HSE06 gives Sc4In3N7 in R3m, no. 160 a formation energy of -1.06 eV/atom. AFQMC predicts that B2CSe in I-42d, no. 122 has an atomization energy per atom of 5.532 eV/atom. HSE06 gives RbKCa2P2 in P4mm (on the lattice of RbKCa2As2) a calculated energy band gap of 2.02 eV. r2SCAN predicts that WRu2Zn in Fm-3m, no. 225 has a resistivity ρ at 300 K of 20.6 uOhm cm.